Calculated properties

formula	space group	case	functional	remark	result
4H-SiC	P6_3mc	Ni atom occupying a C lattice site (NiC), 2a site at x = 0, y = 0, z = 0.19, growth conditions giving the lowest defect formation energy	r2SCAN with HSE06 band edges	-	defect formation energy at mid-gap 5.07 eV
Ca4SiN4	P21/c	Sm on Ca's site, site 4e at 0.05 0.08 0.38	r2SCAN with HSE06 band edges	4f levels left out	(+1/0) CTL above the VBM 2.43 eV; (+1/0) CTL below the CBM 0.03 eV
CaCuSb	P6_3/mmc	La atom occupying a Ca lattice site (LaCa)	r2SCAN with HSE06 band edges	-	number of unpaired electrons per defect of charge +1 0.00; number of unpaired electrons per defect of charge 0 1
Hf2Pd2InBi	I-42d	(101) face, top layer half a plane of Pd, then HfBi, Pd and HfIn, from the bulk band edges	r2SCAN	-	conduction band minimum below the vacuum level 3.68 eV
MgZnTe2	I-42d	Mg-site vacancy (VMg)	r2SCAN+rVV10 with HSE06 band edges	further charges may be stable	number of unpaired electrons per defect of charge +2 0.00; number of unpaired electrons per defect of charge -1 1; number of unpaired electrons per defect of charge -2 0.00
MgZn4O5	P3m1	O vacancy, site 1b at 1/3 2/3 0.82	HSE06	further charges may be stable	(+2/0) CTL above the VBM 1.57 eV; (+2/0) CTL below the CBM 1.15 eV
Ba2SrIrO6	C2/m	(001) surface, ending in half a plane of Sr over O	r2SCAN	-	γ_surf 1.04 J m-2
MgZnO2	I-42d	(101) face, top layer half a plane of O, then Mg, O and Zn, from the bulk band edges	HSE06	-	conduction band minimum below the vacuum level 3.25 eV
chalcopyrite ZnSiP2	I-42d	P-on-Si antisite defect (PSi)	r2SCAN with HSE06 band edges	-	number of unpaired electrons per defect of charge +1 0.00; number of unpaired electrons per defect of charge 0 1
MgHgSe2	P3m1	(10-10) face, top layer MgSe, then HgSe, from the bulk band edges	r2SCAN+rVV10	-	conduction band minimum below the vacuum level 5.01 eV
La6BO6N3	Cmcm	(011) face, top layer ON (out of LaO2N), then LaO (out of LaO2N) and La, from the bulk band edges	r2SCAN	-	conduction band minimum below the vacuum level 2.20 eV
Pr2MoB2O9	P-1	O vacancy, site 2i at 0.36 0.06 0.38, in the growth that favours it most	r2SCAN with HSE06 band edges	further charges may be stable	defect formation energy at mid-gap 1.80 eV